When an O atom (bonded to 1 In and 2 Zn; to 1 In and 3 Zn without the defect; 3.70 Å from the defect) at an O vacancy (charge 0; the missing O was bonded to 1 Ga and 2 Zn; nearest metals Zn at 1.6 Å, Ga at 1.7 Å, Zn at 1.8 Å, Zn at 2.7 Å and Zn at 3.3 Å) in amorphous InGaZnO<sub>4</sub> (a-InGaZnO<sub>4</sub>) is calculated with DFT-r2SCAN (remark: such values missed their lab check; a learned potential made the glass), the quadrupole coupling C_Q of ¹⁷O is 4.74 MHz and the field-gradient asymmetry η is 0.65.